| compound | system | theory | remark | C_Q(¹⁷O) [MHz] |
|---|---|---|---|---|
| a-In–Ga–Zn–O with cation ratio In:Ga:Zn = 5:1:6 | O atom (bonded to 2 In and 2 Zn; 3.41 Å from the defect) at an O vacancy (charge +2; the missing O was bonded to 1 In and 2 Zn; nearest metals In at 2.2 Å, Zn at 2.7 Å, Zn at 2.8 Å, Zn at 2.8 Å and Zn at 3.0 Å) | HSE06 on r2SCAN geometries | such values missed their lab check; a learned potential made the glass; includes a lasting rearrangement of the glass | -3.67 |